Computed values

When orthorhombic Sn2GeTe3 [Pnma, No. 62] is calculated with perturbation theory (r2SCAN), the ε∞ used in AMSET is 16.2.

We ran perturbation theory (r2SCAN) on cubic cesium bismuthide [Fm-3m, No. 225] (temperature: 300, bands: hse06, carriers: electrons, doping: 19) and found that its ε∞ used in AMSET is 7.1.